Computed values

When C5H3Br2Cl2HgN [P21/c] is calculated with r2SCAN+rVV10, the energy of formation is -0.16 eV/atom. We ran r2SCAN+rVV10 on C8H12N8O5 [P-1] and found that its energy of formation is -0.51 eV/atom. We ran r2SCAN meta-GGA on Sc4AsS3 [Cmmm] and found that its energy of formation is -1.99 eV/atom. When Li3NiCr3S8 [R-3m] is calculated with r2SCAN meta-GGA, the energy of formation is -1.08 eV/atom. When Ti2ZnIn [P4/mmm] is calculated with r2SCAN meta-GGA, the energy of formation is -0.28 eV/atom. We ran r2SCAN+rVV10 on BaAs [Immm] and found that its energy of formation is -1.25 eV/atom. We ran r2SCAN meta-GGA on MgZr3N [Pm-3m] and found that its energy of formation is -0.80 eV/atom. When Mn2CoNi [P4/mmm] is calculated with r2SCAN meta-GGA, the energy of formation is -0.24 eV/atom. We ran r2SCAN meta-GGA on Ba3Gd2O5Br2 [I4/mmm] and found that its energy of formation is -3.14 eV/atom. We ran r2SCAN meta-GGA on LaCu2In3 [P6/mmm] and found that its energy of formation is -0.33 eV/atom. When Ca2PtBi [P4/mmm] is calculated with r2SCAN+rVV10, the energy of formation is -0.89 eV/atom. We ran r2SCAN meta-GGA on Nb3Mo4Cr [P4/mmm] and found that its energy of formation is -0.01 eV/atom. When Nb4Ni5Sn5 [I-4] is calculated with r2SCAN meta-GGA, the energy of formation is -0.30 eV/atom. We ran r2SCAN meta-GGA on KV5S8 [Cm] and found that its energy of formation is -1.30 eV/atom. We ran r2SCAN meta-GGA on Rh6IrAl [P4/mmm] and found that its energy of formation is -0.27 eV/atom. We ran r2SCAN meta-GGA on LaZn2In [Pmma] and found that its energy of formation is -0.45 eV/atom. We ran r2SCAN meta-GGA on Co2Sn3 [C2/c] and found that its energy of formation is 0.14 eV/atom. We ran r2SCAN meta-GGA on Ca2PdP [P21/m] and found that its energy of formation is -0.98 eV/atom. When Pd4Cu5Ag [P4/mmm] is calculated with r2SCAN meta-GGA, the energy of formation is -0.09 eV/atom. We ran r2SCAN meta-GGA on Pd [I4/mmm] and found that its energy of formation is 0.05 eV/atom. When Pb2CdUS6 [R3] is calculated with r2SCAN+rVV10, the energy of formation is -0.90 eV/atom. We ran r2SCAN meta-GGA on RhGeO4 [Cmmm] and found that its energy of formation is -1.32 eV/atom. We ran r2SCAN+rVV10 on Cs2Co2PtSe4 [Fmmm] and found that its energy of formation is -0.71 eV/atom. When Ag2Hg2I3 [C2/m] is calculated with r2SCAN+rVV10, the energy of formation is -0.14 eV/atom. We ran r2SCAN+rVV10 on CsTl2PaBr8 [P2/m] and found that its energy of formation is -1.43 eV/atom. We ran r2SCAN meta-GGA on Ag3Au2Zn9 [C2/m] and found that its energy of formation is -0.06 eV/atom. When C13H13Cl3N2OPt [P-1] is calculated with r2SCAN+rVV10, the energy of formation is -0.19 eV/atom. When ScMgSn4 [I4/mcm] is calculated with r2SCAN meta-GGA, the energy of formation is -0.18 eV/atom. We ran r2SCAN meta-GGA on V2Cr4C3P3 [C2/c] and found that its energy of formation is -0.39 eV/atom. When ScMgTi [P4/nmm] is calculated with r2SCAN meta-GGA, the energy of formation is 0.03 eV/atom. When SrAg2VS4 [I222] is calculated with r2SCAN meta-GGA, the energy of formation is -1.02 eV/atom. We ran r2SCAN+rVV10 on Mg2GeBr6 [P-31m] and found that its energy of formation is -1.32 eV/atom.